{"compound": "In1 Pd2 Y2", "system": "(100) film, thickness ≈ 8 Å, Pt substituted for the outermost Pd", "method": "DFT (LDA)", "work function φ [eV]": 3.4}
{"compound": "Al5 Ga2 In1 N8", "space_group": "No. 21", "system": "neutral Al-on-Ga antisite defect, 32-atom host supercell", "method": "DFT-r2SCAN", "median optical excitation energy [eV]": 8.485}
{"compound": "La1 S1 Te2", "space_group": "No. 63", "method": "HSE06+D3(BJ)", "density of states within about 0.2 eV of the Fermi energy [states/eV per atom]": 0.142}
{"compound": "As1 Ir1 Zr1", "space_group": "No. 44", "system": "neutral As interstitial, pure-element reservoirs, 24-atom supercell", "method": "vdW-DF-cx", "remark": "doubtful: it includes the strain energy of another functional's geometry", "formation energy E_f [eV]": 2.5}
{"compound": "Nb1 Ta2", "space_group": "No. 164", "system": "(10-10) slab, film 12.0 angstroms in thickness", "method": "DFT-PBEsol", "theoretical band gap [eV]": 0.0}
{"compound": "Ag1 Ga1 In1 La1", "space_group": "No. 216", "method": "HSE12", "theoretical HOMO-LUMO energy gap ΔEHL [eV]": 0.000}
{"compound": "InGaO3 II", "system": "vanadium dopant on a Ga site, 1 out of 6", "method": "MS1", "total magnetization of the cell [μB]": 2, "maximum local spin moment [μB]": 1.827}
{"compound": "F1 N1 Pd1", "space_group": "No. 2", "method": "DFT-r2SCAN", "remark": "doubtful: it relaxed to a cell whose proportions differ from the given one's by over 8%", "density of states within about 0.4 eV of the Fermi energy [states/eV per atom]": 0.226}
{"compound": "Ag1 Ti2", "space_group": "No. 139", "system": "Si dopant on an Ag site, 1 out of 9", "method": "HSE12s", "density of states within about 0.4 eV of the Fermi energy [states/eV per atom]": 0.513}
{"compound": "Ga1 N1 Y3", "space_group": "No. 221", "system": "neutral Y-site vacancy, 40-atom host supercell", "method": "DFT (LDA)", "density of states within about 0.4 eV of the Fermi energy [states/eV per atom]": 0.390}
{"compound": "Co3Ni2Ag", "space_group": "P-6m2", "system": "(11-20) surface, 6.4 Å film", "method": "DFT-r2SCAN", "surface energy γ [J/m2]": 1.8}
{"compound": "Pt9 Y1 Zr2", "space_group": "No. 123", "system": "neutral Pt-site vacancy (site 1 of 4), 24-atom host supercell", "method": "vdW-DF2", "remark": "doubtful: the result may owe much to the strain of another method's geometry", "density of states within about 0.4 eV of the Fermi energy [states/eV per atom]": 0.341}
{"compound": "Au1 Bi1 Te1", "system": "(001) film, ca. 10 Å thick, in the ordered crystal's own setting, outermost Bi sites occupied by Sb", "method": "DFT-PBEsol", "mean NN distance [Å]": 2.778, "vertical height h between the lowest and highest atoms [Å]": 8.594, "nearest-neighbour distance from a substitution site to the rest of the slab [Å]": 2.709}
{"compound": "Cu2 Hf1 S1 Se2", "space_group": "No. 12", "system": "(001) slab, film 13.3 angstroms in thickness", "method": "HISS", "ionisation energy [eV]": 5.3}
{"compound": "pilsenite (Bi4Te3)", "space_group": "R-3m", "system": "(11-20) surface, 9.0 Å film", "method": "DFT (LDA)", "E_vac − E_CBM [eV]": 4.3}
{"compound": "Co1 Ni2 Ru1 Si2", "space_group": "No. 31", "method": "vdW-DF-C09", "net magnetic moment μ [μB per atom]": 0.0}
{"compound": "Co1 La2 N1 Ni1", "space_group": "No. 123", "system": "neutral Ni-site vacancy, pure-element reservoirs, 30-atom supercell", "method": "DFT-PBEsol", "formation energy E_f [eV]": 0.1}
{"compound": "Ag8Cu", "space_group": "R-3", "system": "(0001) surface, 20.8 Å film", "method": "PET-MAD-S 1.6 (machine-learned potential)", "surface energy γ [J/m2]": 0.9}
{"compound": "Ba1 I1 Sb1 Sr1", "space_group": "No. 160", "system": "(11-20) slab, film 4.9 angstroms in thickness", "method": "DFT-r2SCAN", "surface energy γ [J/m2]": 0.5}
{"compound": "Al1 Fe2", "space_group": "No. 139", "system": "(100) slab, film 4.3 angstroms in thickness", "method": "r²SCAN+rVV10", "density of states within about 0.2 eV of the Fermi energy [states/eV per atom]": 0.439, "spin polarization near the Fermi level [%]": -4.03, "maximum local spin moment [μB]": 3.020}
{"compound": "Ge5 Mo1 Si5 W4", "space_group": "No. 1", "system": "Bi dopant on a Ge site (next to 2 Ge, 3 Si and 5 W), 1 out of 10", "method": "DFT-PBEsol", "substitution energy [eV]": 3.1}
{"compound": "Al8 Hf3 Sc1", "space_group": "No. 156", "system": "Si dopant on an Al site (site 3 of 4), 1 out of 24", "method": "MACE-MPA-0 (machine-learned potential)", "substitution energy [eV]": 0.1}
{"compound": "Mg1 Nb2 Rh3", "space_group": "No. 123", "system": "(110) slab, film 4.1 angstroms in thickness", "method": "DFT-PBEsol", "work function φ [eV]": 4.2}
{"compound": "Ge1 N2 Si1 V4", "space_group": "No. 187", "system": "(11-20) slab, film 7.3 angstroms in thickness", "method": "DFT-r2SCAN", "mean NN distance [Å]": 2.081, "film thickness (nucleus to nucleus) [Å]": 6.269, "closest atom–atom distance [Å]": 1.860}
{"compound": "La1 Mg8 Zn4", "space_group": "No. 12", "method": "vdW-DF", "density of states within about 0.4 eV of the Fermi energy [states/eV per atom]": 0.358}
{"compound": "Pd1 Pt2 Si4", "space_group": "No. 166", "method": "DFT-PBEsol", "enthalpy of formation [eV atom⁻¹]": -0.5}
{"compound": "Ca1 Cu2 Mg2", "space_group": "No. 12", "system": "(010) slab, film 8.1 angstroms in thickness", "method": "DFT-HSE06", "density of states within about 0.2 eV of the Fermi energy [states/eV per atom]": 0.431}
{"compound": "TaNiGa", "space_group": "P-62m", "system": "(10-10) surface, 16.3 Å film", "method": "r²SCAN+rVV10", "surface energy γ [J/m2]": 3.0}
{"compound": "Na1 Rh1 Se2", "space_group": "No. 166", "system": "Cr dopant on a Rh site, 1 out of 7", "method": "DFT (LDA)", "total magnetization of the cell [μB]": 3, "maximum local spin moment [μB]": 2.904}
{"compound": "Co1 Rh1", "space_group": "No. 141", "system": "(110) slab, film 10.2 angstroms in thickness", "method": "DFT-HSE06", "density of states within about 0.2 eV of the Fermi energy [states/eV per atom]": 0.401, "spin polarization near the Fermi level [%]": -49.47, "maximum local spin moment [μB]": 2.394}
{"compound": "Au2GaSb", "space_group": "I-42d", "system": "(110) surface, 11.2 Å film", "method": "optB86b-vdW", "remark": "doubtful: the cells may differ in a second way, such as a distortion that only some of them made, so their differences needn't come from the stated change", "work function φ [eV]": 4.7}
{"compound": "Al1 Ga6 N3 P4", "space_group": "No. 160", "system": "neutral N-site vacancy (site 2 of 3), pure-element reservoirs, 56-atom supercell", "method": "PET-OMAD-S (machine-learned potential)", "formation energy E_f [eV]": 2.4}